At the r2SCANh level, rhombohedral KLaO2 (space group R-3m, rhombohedral) shows a net moment of 0.00 μB per atom.
According to DFT (r2SCAN), Zr4GaGe7 (space group I-4m2) has a net moment of 0.00 μB per atom.
At the r2SCAN+rVV10 level, monoclinic Cu2MgSiTe3Se (space group Cm, monoclinic) shows a net moment of 0.00 μB per atom.
At the DFT (r2SCAN) level, Ti5MoZn4 (space group P4/mmm) shows a net moment of 0.00 μB per atom.
According to DFT (r2SCAN), orthorhombic SrRhBi2 (space group Cmcm, orthorhombic) has a net moment of 0.00 μB per atom.
According to DFT (r2SCAN), β-pyrochlore RbOs2O6 has a net moment of 0.00 μB per atom.
According to DFT (r2SCAN), orthorhombic Sr2Pt4In3 (space group Cmce, orthorhombic) has a net moment of 0.00 μB per atom.
At the DFT (r2SCAN) level, orthorhombic V3Sn (space group Cmcm, orthorhombic) shows a net moment of 0.14 μB per atom.
At the hybrid DFT (HSE06) level, CuScSnS3 (space group Pnma) shows a net moment of 0.00 μB per atom.
According to r2SCAN+rVV10, trigonal SrZn2Sb2 (space group P-3m1, trigonal) has a net moment of 0.00 μB per atom.
According to DFT (r2SCAN), cubic Ca2AuIn (space group Fm-3m, cubic) has a net moment of 0.00 μB per atom.
At the r2SCANh level, Ba3Mo2O7 (space group I4/mmm) shows a net moment of 0.00 μB per atom.
According to r2SCAN+rVV10, monoclinic Cs3Tl7Bi4 (space group C2/m, monoclinic) has a net moment of 0.00 μB per atom.
At the r2SCANh level, Dion–Jacobson CsBa2Ta3O10 shows a net moment of 0.00 μB per atom.
At the DFT (r2SCAN) level, monoclinic Ba4PbBi3O12 (space group C2/m, monoclinic) shows a net moment of 0.00 μB per atom.
According to r2SCAN+U, triclinic Li3Ti2V3O10 (space group P-1, triclinic) has a net moment of 0.00 μB per atom.
At the r2SCAN+rVV10 level, Mg3Al2Se6 (space group R3) shows a net moment of 0.00 μB per atom.
According to DFT (r2SCAN), tetragonal Ba8La (space group I4/mmm, tetragonal) has a net moment of 0.13 μB per atom.
At the DFT (r2SCAN) level, orthorhombic Ho3Pt (space group Pnma, orthorhombic) (remark: 4f moments left out; the magnetic order is undecided) shows a net moment of 0.11 μB per atom.
At the DFT (r2SCAN) level, GaHf4N3 (space group P63/mmc) shows a net moment of 0.00 μB per atom.
According to hybrid DFT (HSE06), hexagonal InAlSeS2 (space group P61, hexagonal) has a net moment of 0.00 μB per atom.
According to DFT (r2SCAN), trigonal Fe4AlGe (space group P3m1, trigonal) has a net moment of 1.58 μB per atom.
According to r2SCAN+U, triclinic PdCrF6 (space group P-1, triclinic) has a net moment of 0.00 μB per atom.
According to HSE06+D3, rhombohedral Li4SrP2 (space group R-3m, rhombohedral) has a net moment of 0.00 μB per atom.
At the DFT (r2SCAN) level, orthorhombic Ba2CuS3 (space group Cmcm, orthorhombic) (remark: the magnetic order is undecided) shows a net moment of 0.00 μB per atom.
According to DFT (r2SCAN), tetragonal Pd8In2Sb (space group P4/mmm, tetragonal) has a net moment of 0.00 μB per atom.
According to r2SCAN+rVV10, orthorhombic Ba2PrAlSe5 (space group Cmc21, orthorhombic) (remark: 4f moments left out) has a net moment of 0.00 μB per atom.
At the DFT (r2SCAN) level, tetragonal Ba3In2O5F2 (space group I4/mmm, tetragonal) shows a net moment of 0.00 μB per atom.
At the DFT (r2SCAN) level, orthorhombic Cu6SnGe (space group Pmm2, orthorhombic) shows a net moment of 0.00 μB per atom.
At the DFT (r2SCAN) level, NdFeGe2 (space group P21/m) (remark: 4f moments left out) shows a net moment of 0.00 μB per atom.
According to DFT (r2SCAN), Sc2Zr3C4 (space group C2/m) (remark: the magnetic order is undecided) has a net moment of 0.06 μB per atom.
According to rev-vdW-DF2, Rb2S (space group Pnma) has a net moment of 0.00 μB per atom.